Simulation summary

compound & symmetry & case & functional & remark & result \\
\hline
Cd$_4$STe$_3$ & Pmm2 & Br$_\text{S}$, 1/4 substitution & DFT-PBEsol & - & substitution energy 0.5 eV \\
GeSi$_{10}$Sn & P3m1 & In$_\text{Sn}$, 1/4 substitution & DFT (LDA) & - & theoretical gap between filled and empty levels 0.000 eV \\
TeZr$_2$ & C2/m & (100) surface plane, d$_{slab}$ = 22.8 Å & vdW-DF3-opt1 & doubtful: it includes the strain energy of another functional's geometry & surface energy 1.0 J/m2 \\
AlCu$_2$InTe$_4$ & I$\bar{4}$ & (100) surface plane, d$_{slab}$ = 9.1 Å & r²SCAN+D4 & - & surface energy 0.7 J/m2 \\
fct FePt & - & Sb$_\text{Pt}$, 1/16 substitution & DFT-PBEsol & - & density of states within about 0.4 eV of the Fermi level 0.758 states/eV per atom; spin polarisation near the Fermi level -36.84 %; net spin moment of the cell 50.39 μB; largest spin moment on one atom 2.897 μB \\
Zr3S2Se4 & - & neutral Zr vacancy (next to 4 S and 2 Se) in a sheet, 27-atom cell & DFT-r2SCAN & doubtful & electron affinity 4.8 eV \\
GaInSe$_2$ & P$\bar{1}$ & - & DFT-PBEsol & - & volume 26 Å³/atom \\
Al$_4$Cu$_2$Fe & Fmmm & - & PBEsol+DMFT & - & largest lasting moment of a d shell in the paramagnet 0.466 μB; largest instantaneous moment of a d shell 1.652 μB; mass enhancement of the quasiparticles 1.379 \\
NiSe & - & (110) film, about 9 Å thick, with Te for the outermost Se & DFT-HSE06 & - & density of states within about 0.2 eV of the Fermi level 0.599 states/eV per atom \\
Ru$_5$Si$_4$W & P4/mmm & neutral Si$_\text{Ru}$ (14-fold site), 40-atom supercell, elemental reference states & DFT-PBEsol & - & formation energy 3.6 eV \\
Ag$_5$O$_4$PSe & P4/nmm & - & HISS & - & theoretical widest gap near the Fermi level 1.851 eV; theoretical gap between filled and empty levels 1.851 eV \\
Hf4Ru7Si6 & Im-3m & neutral Ru vacancy (6-fold site), 34-atom cell, from the pure elements & WC & doubtful: it includes the strain energy of another functional's geometry & formation energy 4.4 eV \\